DFT results

We ran GGA-PBEsol on a neutral O interstitial in trigonal Se in P3221 (27-atom cell, from the pure elements) (remark: doubtful) and found that its defect formation energy is 0.2 eV.